With rev-vdW-DF2, we obtain for an ordered monolayer of the thiol C6H6S (R-SH → RS* + ½ H2, R = phenyl) on clean Ir(111) (3.93 molecules per square nanometre, with 2 in the computational cell) (remark: not checked against measurements) a work function of the uncoated surface of 5.80 eV.
Calculations on an ordered monolayer of the carboxylic acid C13H10O2 (R-COOH → RCOO* + ½ H2, R = biphenyl-4-yl) on clean Ta(110) (3.72 molecules per square nanometre, with 2 in the computational cell) with optB88-vdW on rev-vdW-DF2 geometries (remark: not checked against measurements; noisy by about 0.05 eV) yield a work function of the uncoated surface of 4.99 eV.
Calculations on an ordered monolayer of the phosphonic acid C11H23O3P (R-PO(OH)2 → RPO3H* + ½ H2, R = undec-10-enyl) on clean Rh(111) (4.02 molecules per square nanometre, with 1 in the computational cell) with optB88-vdW on rev-vdW-DF2 geometries (remark: not checked against measurements; noisy by about 0.05 eV) yield a work function of the uncoated surface of 5.47 eV.
With optB88-vdW on rev-vdW-DF2 geometries, we obtain for an ordered monolayer of the phosphonic acid C18H39O3P (R-PO(OH)2 → RPO3H* + ½ H2, R = octadecyl) on clean ZrN(100) surface (3.82 molecules per square nanometre, with 2 in the computational cell) (remark: not checked against measurements; noisy by about 0.05 eV) a work function of the uncoated surface of 2.70 eV.